Simulation summary

Al3Co4Ge (Pmmm); r2SCAN; mean Bader basin volume (Co) 15.9 Å³; mean Bader basin volume (Al) 5.1 Å³; mean Bader basin volume (Ge) 13.2 Å³
NiO7P2Zn (P2_1/c); r2SCAN+U; mean Bader basin volume (Zn) 9.8 Å³; mean Bader basin volume (Ni) 9.3 Å³; mean Bader basin volume (P) 2.7 Å³; mean Bader basin volume (O) 13.5 Å³
C14H14IN3O3S (P-1); r2SCAN+rVV10; mean Bader basin volume (C) 10.0 Å³; mean Bader basin volume (H) 6.3 Å³; mean Bader basin volume (O) 18.6 Å³; mean Bader basin volume (N) 12.4 Å³; mean Bader basin volume (S) 5.8 Å³; mean Bader basin volume (I) 40.6 Å³
CuVZn6 (P4/mmm); r2SCAN; mean Bader basin volume (V) 12.0 Å³; mean Bader basin volume (Cu) 13.3 Å³; mean Bader basin volume (Zn) 14.0 Å³